We ran mBEEF on W substituting for Lu (site 2 of 2) in Lu2SiO5 [P21/c] (1 in 8) (remark: doubtful: it includes the strain energy of another functional's geometry) and found that its substitutional energy is 8.60 eV. We ran r²SCAN on substitutional Zn on the Al site in Ta3Al2C (tantalum aluminum carbide) [P4132] (1 in 8) and found that its substitutional energy is 0.26 eV. We ran LDA on the (1 1 0) surface plane of intermetallic Y5PtZn4 [P4/mmm] (7.5 Å film) and found that its electronic density of states near the Fermi level (within about 0.2 eV) is 0.954 states/eV per atom. We ran r²SCAN on the (0 1 0) surface plane of CaWO4 (calcium tungsten oxide) [P2/c] (17.3 Å film) and found that its computed band gap is 3.96 eV. We ran PBEsol on Ca2Pd2Si (calcium palladium silicide) [Fdd2] and found that its electronic density of states near the Fermi level (within about 0.4 eV) is 0.414 states/eV per atom. When a (110) film of intermetallic MgNi2Ga (about 8 Å thick, with Sn for the outermost Ga) is calculated with LDA, the computed band gap is 0.00 eV. When the (1 1 0) surface plane of Ba2V2O7 (barium vanadium oxide) [C2/m] (6.2 Å film) is calculated with HSE12s, the electron affinity χ is 1.56 eV. When the (10-10) surface plane of intermetallic TiNb2Mo4Al [R-3m] (3.9 Å film) is calculated with HSE06, the electronic density of states near the Fermi level (within about 0.2 eV) is 0.696 states/eV per atom. When the (1 1 0) surface plane of Heusler MnPd2In (4.5 Å film) is calculated with PBEsol, the work function φ is 4.49 eV. We ran HSE06 on the (0 0 1) surface plane of intermetallic La8PdSn2 [C2/m] (12.9 Å film) and found that its electronic density of states near the Fermi level (within about 0.2 eV) is 0.780 states/eV per atom. We ran r2SCAN+rVV10 on Sb substituting for Ge in BaZrGeO5 [C2/c] (1 in 4) and found that its total spin magnetic moment of the cell is 1 μB and its maximum local spin moment is 0.201 μB. When Si substituting for Ge in Mn3Cu4Ge2 [P-62m] (1 in 6) is calculated with BEEF-vdW, the electronic density of states near the Fermi level (within about 0.4 eV) is 0.568 states/eV per atom, the spin polarisation in the vicinity of the Fermi level is -31.11 %, the total spin magnetic moment of the cell is 27.12 μB and the maximum local spin moment is 3.032 μB. We ran optB88-vdW on a neutral Ni antisite on the Sb site (5-fold site) in La2Pd4NiSb3 (lanthanum palladium nickel antimonide) [P-4m2] (30-atom cell, from the pure elements) (remark: doubtful: it includes the strain energy of another functional's geometry) and found that its defect formation energy is 1.93 eV. When substitutional Sb on the P site (7-fold site) in Sc3P2 (scandium phosphide) [Pnma] (1 in 16) is calculated with HSE06, the electronic density of states near the Fermi level (within about 0.4 eV) is 0.482 states/eV per atom. We ran r²SCAN on the (0 1 0) surface plane of Pt2B (platinum boride) [Pnnm] (5.6 Å film) and found that its work function φ is 5.08 eV. When the (100) surface of La3Fe2N3P2 [I4/mmm] (7.5 Å film) is calculated with r²SCAN, the average distance from each atom to its closest neighbor is 2.099 Å, the geometric slab thickness excluding atomic radii is 5.945 Å and the minimum interatomic distance is 1.715 Å.